First-principles data

Crystal; Space group; System; Theory; Remark; Result
CaIr2Sn7; I4/mmm; -; PET-OMat-S (machine-learned potential); -; lowest ω_opt(Γ) (< 0 if imaginary) 42.52 cm^-1
CsSnI2Br; Pmmm; -; r2SCAN meta-GGA; doubtful; electron band mass 0.23 m₀
C10H10Cl2HgN6O2; P-1; at 4.5 GPa; r²SCAN+D3(BJ); -; "maximum distance from H to its first-shell neighbors 1.081 Å; ΔV/V_0 -15.45 %"
TiMn2Se6; P-3m1; -; HSE12; -; theoretical electronic band gap 0.00 eV
NiPtPdCu; F-43m; -; PBEsol+DMFT; -; "largest paramagnetic-state d-shell local moment at long times 0.648 μ_B; maximum equal-time d-shell moment 1.073 μ_B; QP mass enhancement 1.742"
Al2Ga3N3As2; C2; -3% (001) biaxial strain; r2SCAN meta-GGA; -; electron band mass 0.34 m₀
Ca2PI; P3m1; -; PET-OMat-S+D3(BJ) (machine-learned potential); without LO-TO splitting; ω_max(Γ) 261 cm^-1
HfZrVSe6; R3; lattice parameters set to HfZrVS6 values; MGGAC; -; "near-Fermi-level density of states (DOS, window half-width ≈ 0.2 eV) 0.458 states/eV per atom; spin polarization near the Fermi level 78.86 %; maximum spin magnetic moment on a single atom 1.544 μ_B"